| compound | symmetry | system | functional | result | measured |
|---|---|---|---|---|---|
| CuKS4Ti2 | R-3m, no. 166 | spin polarisation off | DFT-r2SCAN | calculated density 3.82 g/cm^3; cohesive energy of the solid 4.54 eV per atom; DOS at E_F 0.702 per eV per atom | - |
| KSbSr | P-62m, no. 189 | - | DFT-r2SCAN | calculated density 3.49 g/cm^3; formation energy ΔE_cp relative to the most competing phases 77 meV per atom; cohesive energy of the solid 2.65 eV per atom | - |
| Fe2GaMn | Cmcm, no. 63 | - | DFT-r2SCAN | calculated density 7.75 g/cm^3; formation energy ΔE_cp relative to the most competing phases 31 meV per atom; cohesive energy of the solid 3.95 eV per atom; DOS at E_F 0.63 per eV per atom | - |
| AuF5Li2 | P21/c, no. 14 | - | DFT-r2SCAN | calculated density 5.50 g/cm^3; formation energy ΔE_cp relative to the most competing phases 90 meV per atom; cohesive energy of the solid 3.51 eV per atom | - |
| Cu2Fe4K4O9 | C2, no. 5 | - | DFT-r2SCAN | calculated density 3.38 g/cm^3; cohesive energy of the solid 4.47 eV per atom | - |
| NaO4Rh3 | Pm-3n, no. 223 | - | DFT-PBE | calculated density 7.24 g/cm^3; formation energy ΔE_cp relative to the most competing phases 58 meV per atom; cohesive energy of the solid 4.67 eV per atom; DOS at E_F 1.07 per eV per atom | - |
| LaMoBO6 | P21 | - | r2SCAN+rVV10 | calculated density 3.95 g/cm^3; formation energy ΔE_cp relative to the most competing phases 104 meV per atom; cohesive energy of the solid 6.50 eV per atom | - |
| BaFe4O7 | Pm, no. 6 | - | r2SCAN+U | calculated density 4.66 g/cm^3; formation energy ΔE_cp relative to the most competing phases 128 meV per atom | - |
| FLaO2Pb | Pnma, no. 62 | - | r2SCAN+rVV10 | calculated density 6.77 g/cm^3; cohesive energy of the solid 5.73 eV per atom | - |
| BeO3Si | Ama2, no. 40 | - | DFT-r2SCAN | calculated density 2.33 g/cm^3; formation energy ΔE_cp relative to the most competing phases 124 meV per atom; cohesive energy of the solid 6.29 eV per atom | - |
| P2Y | Pnma, no. 62 | - | DFT-r2SCAN | calculated density 4.39 g/cm^3; cohesive energy of the solid 4.68 eV per atom; DOS at E_F 0.433 per eV per atom | - |
| half-Heusler ZrPdGe | F-43m | - | DFT-r2SCAN | calculated density 7.78 g/cm^3; formation energy ΔE_cp relative to the most competing phases 98 meV per atom; cohesive energy of the solid 5.41 eV per atom | - |
| Rb2KVO4 | P21/m | - | DFT-r2SCAN | calculated density 3.51 g/cm^3; formation energy ΔE_cp relative to the most competing phases -3 meV per atom; cohesive energy of the solid 4.65 eV per atom | - |
| NiO(OH) | C2/c | - | DFT-r2SCAN | calculated density 4.54 g/cm^3; formation energy ΔE_cp relative to the most competing phases 6 meV per atom; cohesive energy of the solid 4.23 eV per atom | NiO(OH) (β): density 4.62 g/cm³ (powder, X-ray diffraction) |
| KNiO2 | C2/c, no. 15 | - | r2SCAN+U | calculated density 3.03 g/cm^3 | - |
| BiMnNi | P4/nmm, no. 129 | - | DFT-r2SCAN | calculated density 9.68 g/cm^3; formation energy ΔE_cp relative to the most competing phases 159 meV per atom; cohesive energy of the solid 3.42 eV per atom; DOS at E_F 0.49 per eV per atom | - |